Simulation summary

We ran HSE06 on triclinic Na8 O14 Ti5 in P-1 and found that its computed bandgap is 5.33 eV. We ran r²SCAN+rVV10 shifted to the HSE06 gap on orthorhombic CrH<sub>2</sub>C<sub>4</sub>PO<sub>4</sub> in Cmce and found that its refractive index extrapolated to infinite wavelength is 2.02, its high-frequency dielectric constant is 4.08, its index of refraction at 589 nm is 2.12, its birefringence Δn at long wavelengths is 0.140, its birefringence value (Δn) at λ = 589 nm is 0.206 and its Abbe number is 12. We ran r²SCAN+rVV10 on rhombohedral Bi3 La8 Se1 Te4 in R-3m and found that its Re(ε) at 633 nm is 6.8 and its imaginary dielectric function ε<sub>2</sub>(633 nm) is 5.3. We ran r²SCAN+rVV10 on AuICl6 in P-1 and found that its volume is 27.6 Å³ per atom. We ran r2SCAN on BaSr4Ca5 in P4/mmm and found that its Bader volume averaged over Ba sites is 45.6 Å3, its Bader volume averaged over Sr sites is 34.2 Å3 and its Bader volume averaged over Ca sites is 64.5 Å3. When tetragonal Cr1 Pt14 W1 in P4/mmm is calculated with r2SCAN, the avg. Bader charge (W) is 1.48 e, the avg. Bader charge (Cr) is 1.22 e and the avg. Bader charge (Pt) is -0.19 e. When RbBiCuBr6 in P1 is calculated with HSE06, the largest sphere-integrated Cu moment magnitude is 0.59 μB. We ran r2SCAN on 119Sn Mössbauer spectroscopy of monoclinic Pd6 Sc1 Sn2 in C2/m and found that its Sn isomer shift relative to CaSnO<sub>3</sub> or SnO<sub>2</sub> is 1.45 mm/s, its Sn Mössbauer ΔE<sub>Q</sub> is 0.36 mm/s, its electric field gradient V<sub>zz</sub> at Sn is -4.31 ×10²¹ V/m² and its EFG asymmetry parameter η at the Sn site is 0.16. When monoclinic Be1 Cl6 Zn2 in C2/c is calculated with r²SCAN+rVV10 shifted to the HSE06 gap, the direct absorption edge (α = 1 μm⁻¹) is 6.17 eV, the computed E<sub>onset</sub> − E<sub>g</sub> is 0.09 eV, the direct absorption edge (α = 10 μm⁻¹) is 6.70 eV, the direct absorption coefficient at 589 nm is 0.00 per μm and the photovoltaic efficiency limit of a 0.5 μm film from direct optical transitions is 0.0 %. When Zr3Pt2AuZn3 in P-62m is calculated with r2SCAN, the avg. Bader charge (Zr) is 1.75 e, the avg. Bader charge (Pt) is -1.96 e, the avg. Bader charge (Au) is -1.36 e and the avg. Bader charge (Zn) is 0.02 e. We ran r2SCAN on rhombohedral B1 Ga1 Pt6 Y2 in R-3m and found that its avg. Bader charge (Y) is 1.88 e, its avg. Bader charge (Pt) is -0.79 e, its avg. Bader charge (Ga) is 0.63 e and its avg. Bader charge (B) is 0.36 e. We ran r²SCAN+rVV10 on tetragonal Ba1 P1 Ta1 in P4/nmm and found that its plasma energy ħω_p is 2.51 eV, its √⟨v_F²⟩ is 4.86 ×10⁵ m/s, its product of resistivity and mean free path is 41.6 ×10⁻¹⁶ Ω m², its lowest Drude plasma frequency is 1.34 eV, its maximum plasma energy ħω_p is 2.92 eV and its product of resistivity and electron mean free path along the most favourable axis is 32.2 ×10⁻¹⁶ Ω m². We ran r2SCAN on orthorhombic Ca2 Ir1 Rh1 Zn1 in Imm2 and found that its calcium 3d density of states at the Fermi energy per eV per calcium atom is 0.16, its rhodium 4d density of states at the Fermi energy per eV per rhodium atom is 0.71, its iridium 5d density of states at the Fermi energy per eV per iridium atom is 0.68 and its zinc 3d density of states at the Fermi energy per eV per zinc atom is 0.018. We ran r2SCAN on trigonal Ga2 Rh3 Sc1 in P-3m1 and found that its density of states at the Fermi level is 0.24 per eV per atom. When tetragonal Mg30 Ni1 O32 Zn1 in P4/mmm is calculated with r²SCAN+U shifted to the HSE06 gap, the refractive index extrapolated to infinite wavelength is 1.70, the high-frequency dielectric constant is 2.88, the index of refraction at 589 nm is 1.71, the birefringence Δn at long wavelengths is 0.000, the birefringence value (Δn) at λ = 589 nm is 0.000 and the Abbe number is 67. We ran r2SCAN on monoclinic Au2 Pd3 Ti2 in C2/m and found that its density of states at the Fermi level is 0.65 per eV per atom.